orthorhombic MoNbS$_{8}$W$_{2}$ (Pmm2), neutral S vacancy defect (Vac$_{\mathrm{S}}$) (next to 1 Mo and 2 W), cell size N$_{atoms}$ = 24 / PBE+D3(BJ) / average outward relaxation of the first-neighbor shell around the defect: -0.030 Å / maximum host-atom displacement: 0.043 Å
trigonal S$_{3}$SeSnTi (P3m1), neutral Sn-on-Ti antisite (Sn$_{\mathrm{Ti}}$), cell size N$_{atoms}$ = 24 / PBE+D3(BJ) / average outward relaxation of the first-neighbor shell around the defect: 0.107 Å / maximum host-atom displacement: 0.177 Å
mullite-type Al$_{4}$Bi$_{2}$O$_{9}$, neutral O vacancy defect (Vac$_{\mathrm{O}}$) (site 3 of 4), cell size N$_{atoms}$ = 30 / r2SCAN / average outward relaxation of the first-neighbor shell around the defect: -0.042 Å / maximum host-atom displacement: 0.418 Å
tetragonal N$_{2}$TiZr (P4/mmm), neutral Ti vacancy defect (Vac$_{\mathrm{Ti}}$), cell size N$_{atoms}$ = 32 / LDA / average outward relaxation of the first-neighbor shell around the defect: 0.122 Å / maximum host-atom displacement: 0.128 Å
double perovskite Ba$_{2}$MoNiO$_{6}$, neutral O vacancy defect (Vac$_{\mathrm{O}}$), cell size N$_{atoms}$ = 30 / PBE / average outward relaxation of the first-neighbor shell around the defect: 0.099 Å / maximum host-atom displacement: 0.268 Å
defect chalcopyrite Al$_{2}$CdTe$_{4}$, neutral Al-on-Cd antisite (Al$_{\mathrm{Cd}}$), cell size N$_{atoms}$ = 35 / PBE / average outward relaxation of the first-neighbor shell around the defect: -0.139 Å / maximum host-atom displacement: 0.144 Å
tetragonal Ge$_{2}$Hf$_{3}$ (P4/mbm), neutral Ge vacancy defect (Vac$_{\mathrm{Ge}}$), cell size N$_{atoms}$ = 40 / r2SCAN / average outward relaxation of the first-neighbor shell around the defect: -0.012 Å / maximum host-atom displacement: 0.098 Å
rhombohedral AlInMgO$_{4}$ (R3m), neutral In vacancy defect (Vac$_{\mathrm{In}}$), cell size N$_{atoms}$ = 28 / PBE / average outward relaxation of the first-neighbor shell around the defect: 0.224 Å / maximum host-atom displacement: 0.354 Å
Sc2InN3 (Immm), neutral Sc-on-In antisite, 30-atom cell / PBE / average outward relaxation of the first-neighbor shell around the defect: -0.062 Å / maximum host-atom displacement: 0.084 Å
monoclinic AlO$_{6}$Sc$_{2}$Y (Cm), neutral Al-on-Sc antisite (Al$_{\mathrm{Sc}}$) (site 2 of 2), cell size N$_{atoms}$ = 30 / PBEsol / average outward relaxation of the first-neighbor shell around the defect: -0.077 Å / maximum host-atom displacement: 0.513 Å
orthorhombic Cd$_{2}$S$_{3}$Zn (Imm2), neutral Zn vacancy defect (Vac$_{\mathrm{Zn}}$), cell size N$_{atoms}$ = 30 / r2SCAN / average outward relaxation of the first-neighbor shell around the defect: 0.006 Å / maximum host-atom displacement: 0.097 Å
hexagonal MoS$_{4}$V (P$\bar{6}$m2), neutral Mo-on-vanadium antisite (Mo$_{\mathrm{V}}$), cell size N$_{atoms}$ = 24 / PBE+D3(BJ) / average outward relaxation of the first-neighbor shell around the defect: 0.038 Å / maximum host-atom displacement: 0.039 Å
monoclinic GeSi$_{15}$ (Cm), neutral Si vacancy defect (Vac$_{\mathrm{Si}}$) (site 7 of 15), cell size N$_{atoms}$ = 48 / r2SCAN / average outward relaxation of the first-neighbor shell around the defect: -0.517 Å / maximum host-atom displacement: 1.855 Å
GaAlN2 (P3m1), neutral Al-on-Ga antisite, 36-atom cell / PBE / average outward relaxation of the first-neighbor shell around the defect: -0.053 Å / maximum host-atom displacement: 0.060 Å
MgCd2Hg3Te6 (P3m1), neutral Te vacancy (next to 3 Hg and 1 Mg), 36-atom cell / r2SCAN / average outward relaxation of the first-neighbor shell around the defect: -0.076 Å / maximum host-atom displacement: 1.807 Å
rhombohedral AlGaP$_{2}$ (R3m), neutral Ga vacancy defect (Vac$_{\mathrm{Ga}}$), cell size N$_{atoms}$ = 28 / PBEsol / average outward relaxation of the first-neighbor shell around the defect: -0.156 Å / maximum host-atom displacement: 0.168 Å
ScInN2 (P-3m1), neutral Sc vacancy (site 1 of 2), 36-atom cell / PBEsol / average outward relaxation of the first-neighbor shell around the defect: 0.159 Å / maximum host-atom displacement: 0.173 Å
tetragonal Al$_{4}$As$_{2}$PSb (I$\bar{4}$), neutral As vacancy defect (Vac$_{\mathrm{As}}$) (site 2 of 2), cell size N$_{atoms}$ = 32 / r2SCAN / average outward relaxation of the first-neighbor shell around the defect: -0.184 Å / maximum host-atom displacement: 0.251 Å
trigonal AsGa$_{3}$Sb$_{2}$ (P3m1), neutral Sb vacancy defect (Vac$_{\mathrm{Sb}}$) (site 1 of 2), cell size N$_{atoms}$ = 24 / PBE / average outward relaxation of the first-neighbor shell around the defect: -0.181 Å / maximum host-atom displacement: 0.825 Å
cubic strontium titanium oxide (Pm$\bar{3}$m), neutral O vacancy defect (Vac$_{\mathrm{O}}$), cell size N$_{atoms}$ = 35 / PBEsol / average outward relaxation of the first-neighbor shell around the defect: 0.148 Å / maximum host-atom displacement: 0.271 Å
orthorhombic Ge$_{2}$MoSi$_{2}$W (Cmmm), neutral Ge vacancy defect (Vac$_{\mathrm{Ge}}$), cell size N$_{atoms}$ = 36 / r2SCAN / average outward relaxation of the first-neighbor shell around the defect: -0.056 Å / maximum host-atom displacement: 0.250 Å
rhombohedral CHfNZr (R3m), neutral C vacancy defect (Vac$_{\mathrm{C}}$), cell size N$_{atoms}$ = 28 / r2SCAN / average outward relaxation of the first-neighbor shell around the defect: 0.091 Å / maximum host-atom displacement: 0.102 Å
trigonal Si$_{2}$Sn (P3m1), neutral Si-on-Sn antisite (Si$_{\mathrm{Sn}}$) (site 2 of 4), cell size N$_{atoms}$ = 36 / r2SCAN / average outward relaxation of the first-neighbor shell around the defect: -0.175 Å / maximum host-atom displacement: 0.186 Å
cubic CdMg$_{3}$S$_{4}$ (Pm$\bar{3}$m), neutral S vacancy defect (Vac$_{\mathrm{S}}$) (next to 6 Mg), cell size N$_{atoms}$ = 32 / PBE / average outward relaxation of the first-neighbor shell around the defect: -0.004 Å / maximum host-atom displacement: 0.019 Å